Calculated properties

crystal; space group; theory; result
ZnPt₃Ba₂Si₄; P4̄m2, no. 115; r2SCAN; "minimum platinum–silicon bond distance d_min 2.49 angstrom; minimum zinc–silicon bond distance d_min 2.56 angstrom; minimum barium–silicon bond distance d_min 3.35 angstrom"
C₆H₂N₁₀O₁₀; P2₁/c, no. 14; r2SCAN+rVV10; "minimum carbon–hydrogen bond distance d_min 1.09 angstrom; minimum oxygen–nitrogen bond distance d_min 1.21 angstrom; shortest N–N bond length 1.26 angstrom; minimum carbon–nitrogen bond distance d_min 1.30 angstrom"
La3GaC; C2/m; r2SCAN; "minimum lanthanum–carbon bond distance d_min 2.60 angstrom; shortest Ga–Ga bond length 2.79 angstrom"
BiAsSe; C2/m, no. 12; r2SCAN+rVV10; "shortest As–As bond length 2.45 angstrom; minimum bismuth–selenium bond distance d_min 2.79 angstrom"
NbTi₃; P6₃/mmc, no. 194; r2SCAN; "shortest Ti–Ti bond length 2.91 angstrom; minimum titanium–niobium bond distance d_min 2.92 angstrom"
CrGe₂; Pnma, no. 62; r2SCAN; minimum chromium–germanium bond distance d_min 2.52 angstrom
Ba2RhBi6; P-3m1; r2SCAN+rVV10; "minimum rhodium–bismuth bond distance d_min 2.76 angstrom; minimum barium–bismuth bond distance d_min 3.67 angstrom"
AlCrV; P3m1, no. 156; r2SCAN; "minimum vanadium–chromium bond distance d_min 2.54 angstrom; shortest Al–Al bond length 2.63 angstrom"
SrZn3Sn2; C2/m; r2SCAN; "shortest Zn–Zn bond length 2.45 angstrom; minimum zinc–tin bond distance d_min 2.66 angstrom; minimum strontium–zinc bond distance d_min 3.39 angstrom"
Ni8PtP2; Cm; r2SCAN; "minimum nickel–phosphorus bond distance d_min 2.19 angstrom; minimum nickel–platinum bond distance d_min 2.50 angstrom"
InSrSi; C2/m, no. 12; r2SCAN; "shortest Si–Si bond length 2.39 angstrom; minimum indium–silicon bond distance d_min 2.64 angstrom; minimum strontium–silicon bond distance d_min 3.35 angstrom"
PaErCa₂Sb₄; P2/m, no. 10; r2SCAN+rVV10; "minimum protactinium–antimony bond distance d_min 3.03 angstrom; minimum erbium–antimony bond distance d_min 3.07 angstrom; minimum calcium–antimony bond distance d_min 3.17 angstrom"